initially clean monoclinic ZrO2(-111) with 6.8 O atoms per nm² replaced by S, 1.33 nm² cell | r2SCAN+rVV10 (remark: from a provisional projection) | ICOHP(S-Zr), mean for added S bonded to 3 Zr: -3.62 eV | average covalent bond order ICOBI between S and Zr for newly added S bonded to 3 Zr: 0.67
gas-phase dissociation AuMe(CNMe)⁺ → AuMe⁺ + CNMe, CNMe: methyl isocyanide | ωB97M-V//ωB97X-D3(BJ) (remark: not checked against measurements) | dissociation energy at 0 K: 2.82 eV
wet-etch step in which aqueous HF2⁻ cleaves the Si-Si dimer bond of Si(OH)-Si on the H-capped nine-atom Si(100) cage representing silicon, 3 further explicit waters, etchant at 1 mol/L, associative path | ωB97M-V/C-PCM//B3LYP-D4 (remark: this method missed its lab check) | G(product complex) − G(separated reactants) at 25 °C: -70.5 kJ mol⁻¹
SiH2CH2CHCH2 on Si-terminated RhSi(011) (MnP prototype, axes b < a < c) | rev-vdW-DF2 (remark: this method missed its lab check) | E_form (ref. CH4(g), SiH4(g), H2(g)): 1.12 eV
Co single atom on pristine InSe monolayer, free-standing | RPBE on r2SCAN+rVV10 geometries (remark: not checked against measurements; a trap on the path costs more to leave) | penetration barrier through the sheet from the landing site: 0.62 eV
gas-phase dissociation Si(nPr)Cl3 → Si(nPr)Cl2 + Cl | ωB97M-V//ωB97X-D3(BJ) (remark: not checked against measurements) | bond dissociation energy D_0: 4.88 eV
wurtzite ZnO (P63mc), Ni on Zn's site next to a vacancy of Zn, in the lowest form on its migration path | r²SCAN (remark: a rival form or path lies close; the supercell may bias an open shell's anisotropy; not checked against measurements) | lowest of the three principal elastic dipole components, charge -2, Fermi level pinned to the VBM (positive = lattice dilation): -1.4 eV | intermediate principal value of the force dipole tensor (elastic dipole, positive for dilation of the crystal) in the -2 charge state, EF at the valence band top: -0.7 eV | highest principal component of the elastic dipole tensor, P_max (charge state -2, Fermi level at the valence band maximum, positive for expansion of the host): 1.1 eV
Al atom inserted into amorphous MgAl2O4, charge +3, mean over cells | r2SCAN+rVV10 on r2SCAN geometries (remark: not checked against measurements; a learned potential made the glass; a lower path may be missing) | effective migration barrier over 10 Å, measured from the lowest site: 3.59 eV
bare (001)-oriented monoclinic HfO2 surface, ordered monolayer of the phosphonic acid C11H25O3P (R-PO(OH)2 → RPO3H* + H*, R = undecyl, H* on a surface anion), 2.53 molecules per nm², 2 per cell | rev-vdW-DF2 (remark: not checked against measurements; protons moved, so the layer isn't quite the equation's product; includes a rearrangement of the surface) | reaction energy per molecule relative to the uncoated surface and gas-phase molecules (negative = favorable): -4.53 eV | monolayer formation energy per unit area from the uncoated surface and the gas (negative if favourable): -11.5 eV/nm²
single Ir adatom at a B-type step on Ir(111) with Bi in every other edge site | r2SCAN+rVV10 (remark: this method missed its lab check on metal adatoms; the added element's arrangement is assumed; one such structure, met by chance) | adsorption energy from the isolated gas-phase atom, surface-incorporated or rearranged configuration: -8.090 eV
isolated neutral Br–Ir diatomic system, lowest electronic state found, spin-unrestricted | scalar-relativistic r2SCAN | spin-squared expectation value ⟨S²⟩ at 1.4 Å: 2.02 | spin-squared expectation value ⟨S²⟩ at 1.5 Å: 2.02 | spin-squared expectation value ⟨S²⟩ at 1.6 Å: 2.02 | spin-squared expectation value ⟨S²⟩ at 1.8 Å: 2.02 | spin-squared expectation value ⟨S²⟩ at 2 Å: 2.02 | spin-squared expectation value ⟨S²⟩ at 2.2 Å: 2.02
perovskite-phase SrTiO3 with La occupying 4 of the Sr sites and Al occupying 4 of the Ti sites in 8 formula units, one quasi-random cell, stress-free, space group Cc, pseudocubic axes a ≤ b ≤ c, single domain at 0 K and fixed strain | LDA (remark: the same calculation in r2SCAN+rVV10 missed its lab check; omits the quantum motion that keeps real SrTiO3 non-polar) | minimum eigenvalue of the total (electronic + ionic) dielectric tensor: 36.7 | middle eigenvalue of ε_static: 38.6 | largest principal component of the total (electronic + ionic) static dielectric tensor: 47.5
electron-attachment-induced fragmentation of gaseous Cd(OH) into OH⁻ and a neutral cadmium atom | r2SCAN-D4//ωB97X-D3(BJ) (remark: not checked against measurements) | thermochemical reaction threshold ΔE(0 K): -0.11 eV
h-BN-like AlN with 16.7% Y substitution on the cation sublattice, layers constrained to be planar, clamped to the wurtzite phase's (0001) plane at 0% biaxial strain, one quasi-random Al40Y8N48 cell | r2SCAN+rVV10 | V per cation: 21.01 Å³ | c/a ratio: 1.448 | mean in-plane stress (tensile positive): -24.8 GPa
Si40O40N18C10H14 model of amorphous SiOCN with 11 at.% hydrogen, reaction Si-C + H2 → Si-H + H-C of one molecule with one Si-C bond, at one 1.93 Å bond picked as typical, with the attacked Si bonded to 1 O, 1 N and 2 C, and the leaving C to 4 Si at angles of 102°, 107° and 113° to the bond | r2SCAN+rVV10 (remark: the glass is a bond-switching model) | zero-point contribution to the precursor-state energy (referenced to the gas-phase molecule and pristine glass): 0.23 eV | ΔZPE of reaction (vs. free molecule + bare glass): 0.31 eV
clean (0001) facet of Ru, reaction Ti(NMe2)4 → Ti(NMe2)3* + NMe2* (Ti(NMe2)4 = tetrakis(dimethylamido)titanium) at a full inhibitor layer of acetylacetone (enol) (bound by Hacac → C5H7O2* + ½ H2; 2.5 per nm²), less one molecule per cell,, 1.57 nm² cell, gas at 10 Pa | transition-state theory on r2SCAN+rVV10 (remark: not checked against measurements; from a constrained structure, not a true saddle; the inhibitors move aside, over an unknown barrier; with estimated vibrations) | log10 of the prefactor of the reaction from the adsorbed state in s⁻¹ at 250 °C: 8.1 | log k (base 10, k in s⁻¹) for the surface reaction from the adsorbed state at 250 °C: -12.3
wurtzite-type GaN with neodymium substituted on 25% of the cation sites, stress-free, one quasi-random Ga36Nd12N48 cell | HSE (remark: not checked against measurements) | longitudinal bulk acoustic wave velocity along the c axis, open circuit: 6.44 km s⁻¹
decomposition of adsorbed CH3N(C)CH to adsorbed CH3NC and adsorbed CH on the Rh(111) surface | optB88-vdW//rev-vdW-DF2 (remark: the same calculation in rev-vdW-DF2 missed its lab check) | reaction barrier measured from the adsorbed reactant: 0.64 eV
bond cleavage in CH3C(CH2)CH2* yielding CH3C(CH)CH2* + H* on ε-TaN(10-11) terminated by N atoms | rev-vdW-DF2 | transition-state C–H bond length for the bond being broken: 1.57 Å | magnitude of the imaginary frequency at the transition state in the rigid-slab approximation: 1123 1/cm | net Bader charge of the adsorbate at the transition state: -0.98 e | zero-point vibrational energy correction to the forward reaction barrier: -0.13 eV
o-Hf0.5Zr0.5O2(100) on a-Al2O3, Zr atom (bonded to 6 O at 2.01 to 2.16 Å; 1.6 Å into the orthorhombic Hf0.5Zr0.5O2 from the interface) in a stack | HSE (remark: one small model of the interface; the alloy is an ordered stand-in) | q_IAO(Zr) in the ground state: 1.59 e
3C-SiC, antimony dopant on a carbon site, charge +1, no free-carrier scattering, 1e20 defects/cm³ | r2SCAN + T-matrix and Boltzmann transport (remark: this method missed its lab check on dopants that give free carriers; the defect's scattering is probably a little low) | mean defect scattering rate of 2 THz phonons: 1.7 ns⁻¹ | mean defect scattering rate of 3 THz phonons: 22 ns⁻¹ | mean defect scattering rate of 4 THz phonons: 600 ns⁻¹ | mean defect scattering rate of 6 THz phonons: 85 ns⁻¹ | mean defect scattering rate of 8 THz phonons: 120 ns⁻¹ | mean defect scattering rate of 12 THz phonons: 110 ns⁻¹
initially bare α-Al2O3(0001), after replacing 2.9 O per nm² by 2 F each, 1.37 nm² cell | r2SCAN+rVV10 | mean Bader charge per added fluorine atom bonded to 2 Al: -0.90 e | mean F-Al bond distance for added F coordinated to 2 Al: 1.835 Å
gas-phase dissociative electron attachment e⁻ + NbMe4 → NbMe3⁻ + CH3 | ωB97M-V//ωB97X-D3(BJ) (remark: not checked against measurements) | thermochemical reaction threshold ΔE(0 K): 2.21 eV
amorphous 4:1:1 indium-gallium-zinc oxide, O atom (bonded to 2 In and 2 Ga at 1.93 to 2.27 Å), defect-free, quenched sample 3 | LAK on r2SCAN geometries (remark: such values missed their lab check; a learned potential made the glass) | C_Q(¹⁷O): 3.63 MHz